First-principles data

Within r2SCAN+rVV10, a C atom (in C6H14O3V; bonded to H, O and 2 C; one of 2 alike) of the adsorbed product of the step O-H* + VO(OiPr)3 → O-VO(OiPr)2* + iPrOH on SiO2(101) (α-cristobalite, single SiOH: 4.9 nm⁻²) (adsorption density 0.61 nm⁻²) (remark: the product may have lower forms) is found to have a d(C–H) of 1.09 Å, a d(C–O) of 1.45 Å, a carbon–carbon bond length of 1.51 Å and a height h above the top non-H atom of the adsorbate-free slab of 2.3 Å.